HSE12s gives trigonal Hf2SnS3Se3 [P3m1] a theoretical electronic band gap of 0.9 eV. r²SCAN predicts that tetragonal RbAlS2 [P4_2/m] has a V/N of 38 A^3/atom. MACE-MPA-0 (machine-learned potential) gives orthorhombic LaGeNO2 [Pmma] (remark: without LO-TO splitting) a maximum zone-center phonon frequency (no LO-TO splitting) of 864 cm⁻¹. WC gives HfTi2CrC4 [C2/m] a theoretical electronic band gap of 0.0 eV.